CuPd5As (P4/mmm, #123) / r2SCAN meta-GGA / unscreened plasma energy of free electrons: 5.28 eV / least unscreened plasma energy over polarisations: 5.08 eV / plasmonic quality −ε1/ε2 at 633 nm: 0.21 / sunlight absorbed by an opaque piece: 36 % / daylight through a 10 nm film: 26 % / width of hyperbolic range: 0.00 eV
C18H32CuN2O16 (P-1, #2) / r²SCAN+rVV10 / field gradient Vzz (N): 2.70 ×10²¹ V/m² / field gradient's asymmetry (N): 0.37 / quadrupole coupling size (N): 1.33 MHz / highest NQR line (N): 1.12 MHz / field gradient Vzz (Cu): -17.3 ×10²¹ V/m² / field gradient's asymmetry (Cu): 0.06